DFT results

| Crystal | Space group | System | Functional | Remark | Result |
|---|---|---|---|---|---|
| Co | P63/mmc | cleavage through a sheet of Ga on Co sites in the (0001) plane, 4.78 Ga per nm² or 1 per 4 primitive cells of the plane, neutral cell, cut between atomic planes 1.98 Å apart | r2SCAN+rVV10 on rescaled PBEsol geometries | not checked against measurements | relaxed work of separation (both faces together) 4.33 J/m² |
| cubic Cu | Fm-3m, #225 | (111) cleavage through a layer of substitutional Ru on Cu sites, Γ_Ru = 4.52 nm⁻² (1 per 4 primitive 2D cells), cell charge q = 0, cleaved between atomic planes spaced by 2.06 Å | PBEsol on rescaled r2SCAN geometries | not checked against measurements; may be of another magnetic state | relaxed work of separation (both faces together) 3.56 J/m² |
| cubic Al | Fm-3m, #225 | cleavage along the (211) plane, fracture between adjacent planes of atoms initially 0.81 Å apart | PBEsol on rescaled r2SCAN geometries | not checked against measurements | relaxed work of separation (both faces together, in the 1×1 cell) 2.24 J/m²; rigid work of separation (both faces together, unrelaxed) 2.29 J/m²; peak traction (in rigid separation, estimated at r2SCAN's peak opening) 12.5 GPa |